DFT results

When Al on Zn's site next to Cu on Zn's site in wurtzite ZnO (P63mc) (charge +1, Cs symmetry) is calculated with RPBE at r²SCAN's lattice, the mean distance from Al to 4 O neighbours (for the defect's Al) is 1.789 Å.